DFT results

MgYAu2 (Fm-3m), Ni substitutional on Au, 1 in 16 by hybrid DFT (HSE06) => average DOS within approximately ±0.4 eV of the Fermi level 0.469 states/eV per atom
SrAuZn2Ga (Fmm2) by hybrid DFT (HSE06) => average DOS within approximately ±0.4 eV of the Fermi level 0.390 states/eV per atom
CaRu2As2 (I4/mmm) by LAK => average DOS within approximately ±0.4 eV of the Fermi level 0.309 states/eV per atom
SrCoRuGe2 (I-4m2), neutral interstitial Ru, 25-atom cell by hybrid DFT (HSE06) => average DOS within approximately ±0.4 eV of the Fermi level 0.395 states/eV per atom
MoCrC2 (P6_3/mmc), vanadium substitutional on Cr, 1 in 8 by DFT (PBEsol) => average DOS within approximately ±0.4 eV of the Fermi level 0.586 states/eV per atom
PdCu3Ga3 (P6_3/m) by DFT (r2SCAN) => average DOS within approximately ±0.4 eV of the Fermi level 0.259 states/eV per atom
La3ScSn12 (P4/mmm), neutral vacant Sn site (site 3 of 5), 32-atom cell by r2SCAN+SOC => average DOS within approximately ±0.4 eV of the Fermi level 0.521 states/eV per atom
Zr10In3Bi3 (P-62m), neutral Zr on the Bi site, 32-atom cell by r2SCAN+SOC => average DOS within approximately ±0.4 eV of the Fermi level 0.700 states/eV per atom
Y10Ga3Bi3 (P-62m) by hybrid DFT (HSE06) => average DOS within approximately ±0.4 eV of the Fermi level 0.485 states/eV per atom
PdAu7Ag4 (P-1), neutral Au vacancy (site 2 of 4), 24-atom cell by DFT (r2SCAN) => average DOS within approximately ±0.4 eV of the Fermi level 0.275 states/eV per atom
keithconnite (Pd20Te7), I substitutional on Te (12-fold site), 1 in 14 by hybrid DFT (HSE06) => average DOS within approximately ±0.4 eV of the Fermi level 0.331 states/eV per atom
YSi3 (I4/mmm), Hf substitutional on Y (site 1 of 2), 25% Hf by r2SCAN+SOC => average DOS within approximately ±0.4 eV of the Fermi level 0.388 states/eV per atom
Ge6Si5C (Pm), neutral vacant Si site (site 1 of 5), 72-atom cell by DFT (r2SCAN) (remark: doubtful: a label or description may not fit the structure that was computed) => average DOS within approximately ±0.4 eV of the Fermi level 0.113 states/eV per atom
Hf2CSb (P63/mmc) by DFT (r2SCAN) => average DOS within approximately ±0.4 eV of the Fermi level 0.415 states/eV per atom
La2Ni4GeSb3 (P-4m2), As substitutional on Sb (4-fold site), 1 in 12 by hybrid DFT (HSE06) => average DOS within approximately ±0.4 eV of the Fermi level 0.389 states/eV per atom
Ba2InTe4 (P2_1/m) by hybrid DFT (HSE06) => average DOS within approximately ±0.4 eV of the Fermi level 0.052 states/eV per atom